Simulation summary

With r2SCAN, we obtain for orthorhombic Ca2Zn2In3 (Cmcm) an unscreened Drude plasma frequency ħω_p of 3.81 eV, a lowest bare plasma energy over all polarisations of 2.82 eV, a lowest plasmon frequency of 11.33 eV, a −ε′/ε″ (633 nm) of 0.00, an αs (opaque sample) of 38 % and a light transmittance τv of a 10 nm layer of 18 %.
With r2SCAN+rVV10 shifted to the HSE06 gap, we obtain for C15H12F3N3 (P-1) a refractive index at 589 nm in a direction 44° from the a axis of 1.53, a refractive index at 589 nm for light polarized at 56° to b of 1.87 and a refractive index at 589 nm for light polarized at 43° to b of 2.35.
With r2SCAN, we obtain for Y3ScGa12 (P4/mmm) a minimum Ga–Ga interatomic distance of 2.89 angstrom, a shortest Sc–Ga bond length of 2.89 angstrom and a shortest Y–Ga bond length of 2.97 angstrom.
Calculations on cubic NiTh6Cl15 (Im-3m) with HSE06 yield a maximum absolute local magnetic moment on Ni (atomic-sphere integration) of 0.46 μ_B.
With r2SCAN+rVV10 shifted to the HSE06 gap, we obtain for monoclinic Rb3NaAg2Sb2 (Pm) a calculated onset energy in excess of the band gap Eg of 0.42 eV, an E_onset (direct absorption, α = 10/μm) of 2.17 eV, an absorption coefficient at 589 nm from direct transitions of 7.2 per μm and an ideal PCE at 0.5 μm absorber thickness (direct transitions only) of 19.7 %.
Calculations on orthorhombic Hf4AuC2 (Cmcm) with r2SCAN yield a Hf 5d projected DOS at the Fermi level (states/eV per Hf atom) of 0.52, an Au 5d projected DOS at the Fermi level (states/eV per Au atom) of 0.13 and a C 2p projected DOS at the Fermi level (states/eV per C atom) of 0.094.
With r2SCAN, we obtain for tetragonal Sr2Pt4Ge3P (P-4m2) a bare plasma frequency ωpl of 4.59 eV, a √⟨v_F²⟩ of 5.95 ×10⁵ m/s, a ρ·λ of 14.7 ×10⁻¹⁶ Ω m², an ωp,min of 2.17 eV, a maximum plasma energy ħω_p of 5.41 eV and a ρλ product along the best axis of 10.4 ×10⁻¹⁶ Ω m².
With HSE06, we obtain for Cs3TlIn2Br6 (C2/m) a calculated smallest direct band-gap energy Eg,dir of 3.29 eV, a calculated band gap including spin-orbit coupling of 3.20 eV and a calculated direct band gap with SOC of 3.21 eV.
With r2SCAN, we obtain for orthorhombic Sc7Pd2Se2 (Imm2) a 400–700 nm absorption cross section per volume of a sphere in water in the small-particle limit of 22 μm²/μm³ and a 700–1350 nm absorption cross section per volume of a sphere in water in the small-particle limit of 6.5 μm²/μm³.
With r2SCAN+rVV10, we obtain for triclinic C14H20N6O8S2Zn (P-1) a bulk modulus of 19 GPa.
With r2SCAN+rVV10, we obtain for orthorhombic SrPtBi2 (Cmcm) a Vzz at the Sr nucleus of -0.41 ×10²¹ V/m², an EFG asymmetry (Sr) of 0.51, an absolute value of eQV_zz/h at the strontium nucleus of 3.02 MHz and a highest Sr NQR frequency of 0.493 MHz.
Calculations on Sc2In3PuTe6 (C2/m) with r2SCAN+rVV10 yield a me* (2° from a*) of 3.6 mₑ, an effective electron mass in the b direction of 12 mₑ and a conduction-band effective mass at 2° from the c axis of 12 mₑ.
With r2SCAN, we obtain for trigonal VMnGaC (P-3m1) an on-site magnetic moment m_Mn of 2.40 μ_B and an on-site magnetic moment m_Ga of -0.05 μ_B.
With r2SCAN+rVV10, we obtain for triclinic C18H18Br2N2O2 (P-1) a hole mass 13° off [10−1] of 3.1 mₑ, a hole mass 17° off [110] of 5.4 mₑ and a hole mass 26° off [1−11] of 7.0 mₑ.
With r2SCAN, we obtain for hexagonal Y3Mg3CuAgAu (P-6) a CIELAB lightness of 85, a CIELAB a* (+ red, − green) of -2, a color parameter b* of 9 and a CIELAB chroma C* of 9.
Calculations on KGe3TaO9 (P-6c2) with r2SCAN yield a density of states effective mass for electrons of 0.63 mₑ, a 300 K effective density of conduction-band states NC of 1.3e+19 cm^-3, an energy of the next conduction band above the lowest one of 0.55 eV, a hole effective mass of 3.6 mₑ, a valence band DOS mass of 8.5 mₑ and an effective density of states for holes at room temperature of 6.2e+20 cm^-3.
With r2SCAN+rVV10, we obtain for monoclinic Cs3Rb2InCl6 (C2/m) a density of states effective mass for electrons of 1.6 mₑ, a 300 K effective density of conduction-band states NC of 5e+19 cm^-3, an energy of the next conduction band above the lowest one of 0.58 eV, a hole effective mass of 4.3 mₑ, a valence band DOS mass of 4.8 mₑ and an effective density of states for holes at room temperature of 2.6e+20 cm^-3.
Calculations on ZnNi2AsO6 (P1) with r2SCAN+U yield a C45 of 1.5 GPa, a C46 of -3.7 GPa and a C56 of 18.8 GPa.
Calculations on Ca2CuAl7 (P-4m2) with r2SCAN yield an average Bader volume of Ca of 14.7 Å³, an average Bader volume of Cu of 22.1 Å³ and an average Bader volume of Al of 21.0 Å³.
With HSE06, we obtain for triclinic RbZn2MnCl8 (P-1) a maximum absolute local magnetic moment on Mn (atomic-sphere integration) of 3.79 μ_B.
With r2SCAN+rVV10, we obtain for rhombohedral V2CSe2 (R-3m) a magnetic moment per atom of 0.00 μB/atom.
With r2SCAN, we obtain for orthorhombic vanadium-gallium (Cmcm) a C11 of 240 GPa, a C12 of 95.8 GPa, a C13 of 126 GPa, a C22 of 293 GPa, a C23 of 67.2 GPa and a C33 of 315 GPa.
Calculations on tetragonal HfPdGa5 (P4/mmm) with r2SCAN yield a number of 4p electrons per gallium atom in filled states of 2.0 and an occupied Ga 4p band center relative to the Fermi level of -4.33 eV.
Calculations on Mg2Co2Al (Immm) with r2SCAN yield a cell volume per atom of 15.4 A^3/atom.